{"formula": "amorphous HfO2 with 6.7 OH per 100 Å² of surface", "case": "HfCl4 adsorbed on a full inhibitor layer of p-toluidine (bound by toluidine + OH* → C7H8N* + H2O; 4.2 per nm²), lateral cell area: 1.19 nm²", "xc": "transition-state theory on ωB97M-V//r2SCAN+rVV10", "remark": "not checked against measurements; one patch of a glass that a learned potential made; with estimated vibrations", "log10[k_des,mol (s⁻¹)] at 150 °C": 12.4}
{"formula": "TiN (100), bare", "case": "tricarbonyl(trimethylenemethane)ruthenium adsorbed on a full inhibitor layer of pinacolborane (bound by HBpin → HBpin*; 2.2 per nm²), cell footprint 1.78 nm², gas pressure set to 10 Pa", "xc": "transition-state theory on rev-vdW-DF2//r2SCAN+rVV10", "remark": "not checked against measurements; with estimated vibrations", "log10 of the equilibrium site occupancy (fraction of sites) by the intact molecule at 250 °C, neglecting reactions": -11.3}
{"formula": "amorphous SiO2 with 4.1 OH per 100 Å² of surface", "case": "reaction [C7H5O2]* + MoO2Cl2 → Cl* + [C7H5O2]MoO2Cl at a full inhibitor layer of benzoic acid (bound by PhCOOH + OH* → C7H5O2* + H2O; 3.4 per nm²), less one molecule per cell,, lateral cell area: 1.45 nm²", "xc": "HSE06-D3(BJ)//r2SCAN+rVV10", "remark": "not checked against measurements; one patch of a glass that a learned potential made; the slab has a lower form", "ΔE, separated reactants → separated products [eV]": 0.77}
{"formula": "bare W(110) surface", "case": "reaction SiH3(NSi2H6) → SiH3* + NSi2H6* at a full inhibitor layer of butanethiol (bound by BuSH → C4H9S* + ½ H2; 6.1 per nm²), less one molecule per cell,, lateral cell area: 1.48 nm²", "xc": "rev-vdW-DF2//r2SCAN+rVV10", "remark": "not checked against measurements; other bonds change too; the inhibitors move aside, over an unknown barrier; the reference layer relaxed to a lower form", "reaction energy to the adsorbed products, relative to the separated reactants [eV]": -1.90}